Computed values

We ran LAK on an N vacancy in a stack of orthorhombic Hf0.5Zr0.5O2 between TiN(111) electrodes (located in the electrode at a distance of 1.2 Å from interface #1, CN = 6 (Ti), areal concentration 6.3×10¹³ cm⁻²) (remark: one site in one model; far spins add noise; not checked against measurements) and found that its defect formation energy at the electrode Fermi level, referenced to N2 molecules is 3.08 eV. When interstitial N in a stack of monoclinic HfO2(010) between TiN(001) electrodes with 3.7 extra O per nm² (at interface 1, 1.7 Å away from the last atomic plane of the electrode, 9.4×10¹³ cm⁻²) is calculated with DFT (PBEsol) (remark: one site in one model; not checked against measurements), the defect formation energy at the electrode Fermi level, referenced to N2 molecules is 1.53 eV. When O_N in an amorphous-Ta2O5 stack between TiN(001) electrodes carrying 5.2×10¹⁴ additional O per cm² (electrode termination layer at interface 1, number of Ti neighbours = 5, sheet density 8.6×10¹³/cm²) is calculated with DFT (PBEsol) (remark: one site in one model; not checked against measurements), the formation energy at the Fermi energy of the electrode, using O2 and N2 molecules as chemical potential references is -2.55 eV. When an oxygen vacancy in a stack of (001)-oriented monoclinic HfO2 between two Ti3AlC(001) electrodes (2.0 angstrom from the electrode's outer atomic plane at interface no. 1, bonding partners 2 Hf and 1 Ti, 7.5×10¹³ per square centimetre) is calculated with hybrid DFT (HSE06) (remark: one site in one model; includes a false magnetism of the electrode; far spins add noise; not checked against measurements), the defect formation energy at the electrode Fermi level, referenced to O2 molecules is 5.12 eV, the energy cost of moving oxygen from this site to an interstitial site deep in the electrode (negative when favourable) is 1.13 eV, the ΔE(O at this site + existing V_C in electrode → O on the C site), negative if downhill is -0.15 eV and the E(O moved to nearer interface) − E(O at this site) is -0.24 eV. When H interstitial in a TiN(001)/amorphous ZrO2/TiN(001) stack containing 5.2 additional O per nm² (8.1 Å from the electrode surface plane at interface 1, inside amorphous ZrO2, 8.6×10¹³ cm⁻²) is calculated with LAK (remark: one site in one model; includes a wider rearrangement of the stack; only one void was searched; not checked against measurements), the defect formation energy at the electrode Fermi level, referenced to H2 molecules is 0.16 eV. We ran LAK on V_O in an amorphous-Al2O3 stack between TiN(001) electrodes (3-fold Al-coordinated site in a-Al2O3, 8.7 Å from the electrode's outermost plane at interface 2, 8.6×10¹³ cm⁻²) (remark: one site in one model; not checked against measurements) and found that its defect formation energy at the electrode Fermi level, referenced to O2 molecules is 6.63 eV, its energy to scavenge this O into the electrode by exchange with an inner N, which moves towards or into the interface (ΔE < 0 favourable) is 7.21 eV, its ΔE(O at this site + existing V_N in electrode → O on the N site), negative if downhill is 2.14 eV and its E(O moved to nearer interface) − E(O at this site) is 1.95 eV. We ran DFT (r2SCAN) on oxygen vacancy in Pt(111)/a-HfO2/Pt(111) stack (4-fold Hf-coordinated site in a-HfO2, 7.5 Å from the electrode's outermost plane at interface 1, 9.9×10¹³ cm⁻²) (remark: one site in one model; the defect moves or rebonds away from this site; includes another atom's leaving its site; includes a wider rearrangement of the stack; a lone defect's would differ; not checked against measurements) and found that its defect formation energy at the electrode Fermi level, referenced to O2 molecules is 2.82 eV and its energy cost of moving oxygen from this site to an interstitial site deep in the electrode (negative when favourable) is 3.84 eV. We ran LAK on oxygen vacancy in W(110)/a-HfO2/W(110) stack (3-fold Hf-coordinated site in a-HfO2, 7.4 Å from the electrode's outermost plane at interface 1, 8.8×10¹³ cm⁻²) (remark: one site in one model; only metastable here; includes a wider rearrangement of the stack; a lone defect's would differ; not checked against measurements) and found that its defect formation energy at the electrode Fermi level, referenced to O2 molecules is 5.91 eV, its energy cost of moving oxygen from this site to an interstitial site deep in the electrode (negative when favourable) is 6.57 eV and its E(O moved to nearer interface) − E(O at this site) is 1.61 eV. We ran DFT (PBEsol) on a Mo vacancy in a stack of amorphous Al2O3 between Mo(110) electrodes (electrode surface layer at interface 1, local coordination 3×Al + 10×Mo, areal concentration 8.9×10¹³ cm⁻²) (remark: one site in one model; the defect moves or rebonds away from this site; includes a wider rearrangement of the stack; not checked against measurements) and found that its formation energy at the electrode's Fermi level (against bcc Mo) is 1.05 eV. We ran hybrid DFT (HSE06) on an O vacancy in a stack of monoclinic HfO2(001) between TaC(001) electrodes (4.7 Å from the electrode's outer plane at interface 2, in the monoclinic HfO2, at a site bonded to 3 Hf, 7.5×10¹³ per cm²) (remark: one site in one model; not checked against measurements) and found that its defect formation energy at the electrode Fermi level, referenced to O2 molecules is 5.78 eV, its energy cost of moving oxygen from this site to an interstitial site deep in the electrode (negative when favourable) is 7.27 eV, its ΔE(O at this site + existing V_C in electrode → O on the C site), negative if downhill is 3.49 eV and its E(O moved to nearer interface) − E(O at this site) is 1.14 eV. We ran DFT (PBEsol) on interstitial Cl in an amorphous SiO2 stack with Ru(0001) electrodes on both sides and 1.1 extra O per nm² (at interface 1, 1.9 Å away from the last atomic plane of the electrode, 10.5×10¹³ cm⁻²) (remark: one site in one model; not checked against measurements) and found that its defect formation energy at the electrode Fermi level, referenced to Cl2 molecules is -2.75 eV. We ran hybrid DFT (HSE06) on substitutional La_Al in the a-Al2O3-based stack between W(110) electrodes, O excess 6.2 nm⁻² (z = 2.9 Å from the electrode's outer plane, interface 1, 4 O coordination, 8.8×10¹³ cm⁻²) (remark: one site in one model; includes a wider rearrangement of the stack; a hybrid's energy for a metal is a doubtful reference; not checked against measurements) and found that its formation energy at the electrode's Fermi level (against double hcp La and fcc Al) is 0.06 eV.